DFT results

Calculations on Nb3CN2 in P-6m2 with SevenNet-l3i5 (machine-learned potential) yield a volume per atom of 11 Å³ per atom.
Calculations on a neutral S antisite on the W site (SW) in a sheet of WMoS4 (supercell size: 36 atoms, reference: pure elements) with SevenNet-0 (machine-learned potential) yield a formation energy E_f of 4.5 eV.
Calculations on Zr5HfN8 in R-3m with GGA-PBEsol yield an electron effective mass of 0.24 m0.
Calculations on a sheet of vulcanite CuTe in Pmmn (4 layers) with rVV10 yield a cleavage energy E_cl of 0.4 J/m2.
Calculations on the (110) surface of Si in Ia-3 (7.0 Å film, hydrogen-capped) with r²SCAN yield a VBM depth below vacuum of 4.8 eV.
With SCAN, we obtain for Se substituting for Te in PtBiTe in P213 (1 in 8) (remark: doubtful: it includes the strain energy of another functional's geometry) a substitution energy of 0.2 eV.
Calculations on a 2D sheet of Zr2SSe2Te with r²SCAN yield an a of 3.837 Å, a unit cell dimension b of 6.638 Å, a mean nearest-neighbour (NN) spacing of 2.663 Å, a vertical distance between the top and bottom atoms of 3.385 Å and an average distance d_avg from Zr to the 6 nearest atoms of 2.721 Å.
With GGA-PBEsol, we obtain for a rubidium fluoride(001) slab in Fm-3m (16.4 Å thick film) (remark: doubtful: it includes the strain energy of another functional's geometry) an E_surf of 0.2 J/m2.
With GGA-PBEsol, we obtain for Pt2Ti2GeSi in R3m a single-crystal elastic constant C13 of 113.0 GPa, a single-crystal elastic constant C33 of 294.1 GPa, a single-crystal elastic constant C44 of 60.97 GPa, a Poisson's ratio (Voigt–Reuss–Hill average) of 0.325, an aggregate compressional wave velocity V_P of 5.259 km s⁻¹ and a S-wave velocity of the polycrystalline material of 2.680 km s⁻¹.
With GGA-PBEsol, we obtain for a K2PtCl6-type WRb2Cl6(111) slab (17.0 Å thick film) an E_surf of 0.1 J/m2.
With GGA-PBE, we obtain for a neutral As antisite on the Al site (AsAl) in Al2GaAs3 in C2/m (supercell size: 30 atoms) a density of electronic states g(E) within roughly 0.4 eV on either side of the Fermi level of 0.425 states/eV per atom.
With GGA-PBE, we obtain for Lu replacing Sr (LuSr) in Cu2SrO3 in Pmmn (1 out of 8) a substitution energy of -1.3 eV.